Simulation summary

compound; system; theory; remark; ΔE_el(doublet → quartet) [eV]
gaseous CoCp(chd)⁻; doublet, anion of: (1,3-cyclohexadiene)(cyclopentadienyl)cobalt; ωB97M-V//ωB97X-D3(BJ); spin-contaminated; 0.23
gaseous Ni(OH)(hfac)⁻; doublet, anion of: (hexafluoroacetylacetonato)(hydroxo)nickel; r2SCAN-D4//ωB97X-D3(BJ); -; 0.15